First-principles data

In4Sn5 in I4/mmm, Ga substituting for Sn (next to 8 In and 4 Sn), 1 in 15
functional: optB88-vdW
remark: doubtful: it includes the strain energy of another functional's geometry
substitutional energy: 0.2 eV

LaYGa₂ in P4/mmm
functional: r2SCAN
average DOS within approximately ±0.4 eV of the Fermi level: 0.503 states/eV per atom

La₂AgAl₇ in P4̄m2
functional: PBEsol
average DOS within approximately ±0.4 eV of the Fermi level: 0.380 states/eV per atom

Nb6MoRu in I4/mmm
functional: PBEsol
bulk modulus B_0: 215 GPa

V₃Pd₄ in P6/mmm, neutral vacancy on the Pd sublattice (14-fold site), 28-atom cell, Pd-rich
functional: BEEF-vdW
remark: doubtful: it includes the strain energy of another functional's geometry
E_f: 1.7 eV

RuCo₃Si₈ in Fmmm, neutral antisite Ru on the Si sublattice, 24-atom cell, from the pure elements
functional: r2SCAN+rVV10
remark: doubtful: it includes the strain energy of another functional's geometry
E_f: 0.7 eV

1T-PdSe₂, ultrathin sheet, 1 layer
functional: HSE06+D3(BJ)
remark: doubtful: it includes the strain energy of another functional's geometry
E_f: -0.1 eV atom⁻¹

TiNb₂Ru₃(110) in P4/mmm, 10.7 Å film
functional: WC
average DOS within approximately ±0.2 eV of the Fermi level: 0.882 states/eV per atom

Ca₃Ni₂Sn₄(010) in C2/m, 6.8 Å film
functional: BEEF-vdW
workfunction: 3.9 eV

MgYAu2 in P4/mmm
functional: WC
remark: doubtful: it includes the strain energy of another functional's geometry
E_f: -0.7 eV atom⁻¹

Au4Cu4Ge in I4/mmm, (001) surface, 5.7 Å film
functional: HSE06
remark: doubtful
average DOS within approximately ±0.2 eV of the Fermi level: 0.148 states/eV per atom

AgCuSnTe3 in P21/m
functional: r2SCAN
average DOS within approximately ±0.4 eV of the Fermi level: 0.427 states/eV per atom

Y4Ge2N in I4/mmm
functional: HSE06
calculated E_g: 0.0 eV

HfTiMoNi, (110)-oriented film, about 9 Å thick
functional: r2SCAN
workfunction: 4.4 eV

CuBi₄Te₇ in P3̄m1, Ti substitutional on Bi (site 2 of 2), 1 in 12
functional: LDA
substitutional energy: -1.1 eV

Ag₂GeS₃(010) in Cc, 6.0 Å film
functional: r2SCAN
electron affinity (EA): 4.6 eV

Ta₂WCo₉, (0001)-oriented film, about 12 Å thick ({111} on the underlying cubic axes), with Rh for the outermost Co
functional: HSE06
calculated E_g: 0.0 eV

YNiSiN in P4/nmm
functional: MACE-MPA-0 (machine-learned potential)
lowest zone-center optical phonon frequency (negative if imaginary): 108.6 1/cm

KB₃H₈ in P2₁/m, Al substitutional on B (4-fold site), 1 in 12
functional: rMS-RPBEl
remark: doubtful: it includes the strain energy of another functional's geometry
substitutional energy: 0.5 eV

WPtAu(101) in P4/nmm, 8.1 Å film
functional: r2SCAN
mean nearest-neighbour distance: 2.673 Å
separation of the film's two opposite outermost atomic planes: 6.630 Å
minimum interatomic distance: 2.564 Å

InSbS₂ in Cm
functional: AFQMC
cohesive energy per atom: 3.148 eV atom⁻¹

MgSc₂B₆ in P6/mmm
functional: mBEEF
average DOS within approximately ±0.2 eV of the Fermi level: 0.173 states/eV per atom

orthorhombic SrCuO₂
functional: r2SCAN
cell volume per atom: 14 A^3/atom

alpha-GeSe in Pnma, Re substitutional on Ge, 1 in 16
functional: rVV10
average bond length at the dopant site (3 nearest neighbors): 2.539 Å
relative change in mean atomic volume: -3.061 %

LaTiGe₃ in P6₃/mmc, Y substitutional on La, 1 in 6
functional: HSE06
average DOS within approximately ±0.4 eV of the Fermi level: 0.222 states/eV per atom

N₂SI₂ in P2₁/c, ultrathin sheet, 2 layers
functional: HSE06+D3(BJ)
calculated smallest direct gap: 2.720 eV

ZrAuAl in F4̄3m
functional: r2SCAN
conduction-band effective mass: 0.41 m₀

Al₇P₄As₃ in Cm, neutral antisite As on the Al sublattice (site 2 of 7), 42-atom cell
functional: r2SCAN+D3(BJ)-ATM
calculated widest DOS gap near the Fermi level E_F: 0.792 eV
calculated electronic gap between occupied and empty levels: 0.574 eV

Nb₅MoSn₂ in P4̄m2
functional: r2SCAN
average DOS within approximately ±0.4 eV of the Fermi level: 0.953 states/eV per atom

InAlO3 in R3c, (11-20) surface, 10.3 Å film
functional: HSE06
electron affinity (EA): 4.1 eV

Ge₃C₂ in Imm2, neutral vacancy on the Ge sublattice (next to 2 C), 30-atom cell
functional: GFN1-xTB (tight binding)
average DOS within approximately ±0.4 eV of the Fermi level: 0.230 states/eV per atom

Cd₃Hg₂SeTe₄ in R3m, neutral vacancy on the Cd sublattice (next to 4 Te), 40-atom cell
functional: r2SCAN+rVV10
calculated widest DOS gap near the Fermi level E_F: 0.257 eV
calculated electronic gap between occupied and empty levels: 0.000 eV